{"compound": "amorphous Ga-Zn oxide (Ga:Zn = 5:1)", "system": "O atom (bonded to 3 Ga at 1.85 to 1.99 Å), defect-free, quenched sample 5", "method": "r2SCAN", "remark": "such values missed their lab check; a learned potential made the glass", "¹⁷O quadrupolar coupling constant C_Q [MHz]": 6.33, "electric-field-gradient (EFG) asymmetry η": 0.19}
{"compound": "diamond cubic Si", "space_group": "Fd-3m", "system": "Ga on Si's site next to interstitial Co, charge 0, spin 1, about C3v symmetry, nucleus: Si with 3 Si at 2.35 to 2.36 Å, 1 Ga at 2.45 Å and 1 Co at 2.72 Å, 2.72 Å from the atom with the most spin, mean of 3 alike", "method": "r2SCAN on HSE06 geometries", "remark": "the isotropic part lacks core polarization", "isotropic part of the ²⁹Si hyperfine tensor [MHz]": -16.5, "²⁹Si anisotropic hyperfine parameter b (with A∥ = a + 2b) [MHz]": -1.41}
{"compound": "wurtzite AlN", "system": "pair made of carbon substituting for nitrogen and carbon substituting for nitrogen, charge +1, spin 1/2, about Cs symmetry, nucleus: Al with 3 N at 1.87 to 1.90 Å and 1 C at 2.04 Å, 2.04 Å from the atom with the most spin, mean of 2 alike", "method": "r2SCAN on HSE06 geometries", "remark": "this charge is never the stable one", "²⁷Al C_Q [MHz]": 6.80, "net spin within the atom's Voronoi cell [electrons]": 0.049}
{"compound": "AlV2C", "space_group": "P6_3/mmc, No. 194", "system": "chromium substituting for aluminum", "method": "optB86b-vdW on r2SCAN geometries", "atomic magnetic moment of chromium [μB]": 1.73}
{"compound": "reaction MoCp2Cl2* → MoCp2Cl* + Cl* on Mo(110) precovered with 1.7 (Cp) per nm²", "system": "1.75 nm² cell", "method": "optB88-vdW//rev-vdW-DF2", "remark": "the same calculation in rev-vdW-DF2 missed its lab check on clean surfaces' barriers; an adsorbed state may be short-lived; the path may rise further; only an estimate, as no saddle converged; further bonds break past the saddle", "activation energy from the adsorbed reactant [eV]": 0.44}
{"compound": "P63mc GaN containing 1.2×10²¹ cm⁻³ of Hg_Ga substitutional defects (2.78% of Ga sites)", "system": "periodic array of neutral dopants, at the undoped r2SCAN lattice, no spin-orbit coupling", "method": "TASK on r2SCAN geometries", "remark": "not checked against measurements; its carriers are neither clearly free nor bound; the valence band edge is ill-defined", "doping-induced shift of the lowest level of the split valence band edge (minority spin) [eV]": -0.157, "minority-spin spectral weight of the lowest level of the split valence band edge [%]": 60, "shift of the second-lowest minority-spin VBM-derived level upon doping [eV]": 0.462, "minority-spin spectral weight of the second-lowest level of the split valence band edge [%]": 35}
{"compound": "a 5-atom In cluster on bare CoSi2(111), ending in a Si-Co-Si trilayer", "system": "lowest heaped or upright form", "method": "r2SCAN+rVV10", "remark": "the heaped form may be barely stable, or a saddle", "min. d(In–In), intracluster [Å]": 2.93, "shortest interatomic distance to Co in the surface [Å]": 2.71, "q_B(cluster) [e]": 1.38, "m_s of the cluster (Hirshfeld, net) [μB]": 0.0, "binding energy of the cluster to the surface, relative to the free cluster in the same frozen geometry (positive if bound) [eV]": 8.98}
{"compound": "tetragonal (P42/nmc) Hf0.5Zr0.5O2:Sr with Sr at a cation-site fraction of 6.25% and compensating V_O at an O-site fraction of 3.12%", "system": "clamped to the polar phase's (001) plane at +2% biaxial strain, in its own lowest orientation, one quasi-random Hf15Zr15Sr2O62 cell", "method": "r2SCAN+rVV10", "remark": "the tetragonal cell is distorted, and is tetragonal only on average", "average Z*_Born(Sr) [e]": 2.60, "average Z*_Born(Hf) [e]": 5.19, "average Z*_Born(Zr) [e]": 5.28, "average Z*_Born(O) [e]": -2.62}